Simulation summary

compound & space group & system & method & remark & formation energy [eV] \\
\hline
Ca$_6$FeN$_5$ & P6$_3$/mcm & neutral Fe-on-Ca antisite defect, 24-atom cell, chemical potentials of the pure elements & r2SCAN meta-GGA & - & 2.21 \\
Ag$_2$RuBr$_6$ & - & neutral Ag vacancy in a sheet, 36-atom cell, chemical potentials of the pure elements & PET-OMat-S (machine-learned potential) & - & 0.75 \\
Ti$_2$Mo$_6$CN$_3$ & C2 & neutral Mo vacancy (next to 3 N), 36-atom cell, chemical potentials of the pure elements & HSE06 hybrid DFT & doubtful: it includes the strain energy of another functional's geometry & 2.88 \\
Ga$_2$AlAs$_2$Sb & Pm & neutral Al vacancy (next to 3 As and 1 Sb), 24-atom cell, chemical potentials of the pure elements & r2SCAN meta-GGA & doubtful & 3.34 \\
BaPt4In & F-43m & neutral In-on-Ba antisite, 24-atom cell, from the pure elements & HSE06 hybrid DFT & doubtful: it includes the strain energy of another functional's geometry & 1.69 \\
Mg$_3$Zn$_3$S$_4$Se$_2$ & Cm & neutral Mg-on-Se antisite defect (next to 1 Mg and 3 Zn), 36-atom cell, chemical potentials of the pure elements & DFT (PBEsol) & - & 4.11 \\
Hf2TaMoSi2 & Pmn21 & neutral Si vacancy (next to 5 Hf, 1 Mo and 3 Ta), 24-atom cell, from the pure elements & HSE06 hybrid DFT & doubtful: it includes the strain energy of another functional's geometry & 4.57 \\
W$_3$MoGe$_2$Si$_6$ & Pm & neutral Si vacancy (next to 4 Ge, 1 Mo, 1 Si and 4 W), 24-atom cell, chemical potentials of the pure elements & PET-OMAD-S (machine-learned potential) & - & 1.86 \\
SnGe$_{14}$Si & R3m & neutral Ge vacancy (site 9 of 14), 48-atom cell, chemical potentials of the pure elements & DFT (PBEsol) & doubtful & 2.04 \\
BaAgSi & Immm & neutral Si-on-Ag antisite defect, 24-atom cell, chemical potentials of the pure elements & DFT (PBEsol) & - & -0.50 \\
TiV$_3$ & Fm-3m & neutral vanadium vacancy (next to 4 Ti and 4 V), V-rich limit, 32-atom supercell & r2SCAN meta-GGA & - & 1.11 \\
Ti6ZnBi & P-6m2 & neutral Ti vacancy (site 2 of 2), 24-atom cell, from the pure elements & HSE06 hybrid DFT & doubtful: it includes the strain energy of another functional's geometry & 1.53 \\
Ga6AlAs7 & R3 & neutral As vacancy (site 3 of 3), 42-atom cell, from the pure elements & WC & doubtful: it includes the strain energy of another functional's geometry & 3.19 \\
Na2CrO4 & I-42m & neutral Cr vacancy, 28-atom cell, from the pure elements & HSE06 hybrid DFT & doubtful: it includes the strain energy of another functional's geometry & 14.21 \\
Fe$_2$CoNi$_5$ & Pbam & neutral Ni vacancy (site 2 of 3), 32-atom cell, chemical potentials of the pure elements & DFT (PBEsol) & - & 2.07 \\
MgAg2TiSe4 & I-4 & neutral Se vacancy, 32-atom cell, from the pure elements & HSE06 hybrid DFT & doubtful: it includes the strain energy of another functional's geometry & 3.09 \\